We ran AM05 on Sn2Ge3S2Te3 in Cm (remark: doubtful: it includes the strain energy of another functional's geometry) and found that its E_f is -0.2 eV/atom.

When rhombohedral S1 Sb1 Y1 Zn1 in R-3m is calculated with rVV10, the E_f is -1.1 eV/atom.

We ran PET-MAD-S 1.6 (machine-learned potential) on trigonal Al2 Bi3 In2 P1 in P3m1 and found that its E_f is -0.1 eV/atom.

When CsKPbF6 in P312 is calculated with SevenNet-l3i5 (machine-learned potential), the E_f is -2.5 eV/atom.

When cubic Ni1 Pd1 Sn1 Ti1 in F-43m is calculated with DFT-LDA, the E_f is -0.5 eV/atom.

When hexagonal C2 Ge1 Ta4 Zn1 in P-6m2 is calculated with TM, the E_f is -0.5 eV/atom.

We ran DFT (PBEsol) on monoclinic Ni1 Si1 Zr2 in P2₁/m and found that its E_f is -0.7 eV/atom.

We ran vdW-DF-C09 on tetragonal Ca1 Ge3 Mg4 in P4/mmm and found that its E_f is -0.4 eV/atom.

When tetragonal Hf1 Nb1 Ru1 Zn1 in I4/mmm is calculated with r2SCAN meta-GGA, the E_f is -0.3 eV/atom.

We ran optB88-vdW on orthorhombic Cu3 Hf1 S2 Se2 in Cmm2 (remark: doubtful: it includes the strain energy of another functional's geometry) and found that its E_f is -0.6 eV/atom.

We ran HSE06 hybrid DFT on tetragonal Mg1 Rh2 Ta1 in P4/mmm (remark: doubtful: it includes the strain energy of another functional's geometry) and found that its E_f is -0.7 eV/atom.

We ran optB86b-vdW on monoclinic Ca1 Ge1 S2 in Pm and found that its E_f is -1.4 eV/atom.

When orthorhombic CaAl₂S₄ (calcium thioaluminate) in Cccm is calculated with r2SCAN meta-GGA, the E_f is -1.6 eV/atom.

We ran PET-MAD-S 1.6 (machine-learned potential) on cubic F6 Fr2 Ga1 Na1 in Fm-3m and found that its E_f is -3.0 eV/atom.

We ran DFT (PBEsol) on tetragonal Cu1 Ga1 Ni2 in I-4m2 and found that its E_f is -0.2 eV/atom.

We ran HSE06 hybrid DFT on orthorhombic Cu2 Mn1 S4 Si1 in Pmn2₁ and found that its E_f is -0.8 eV/atom.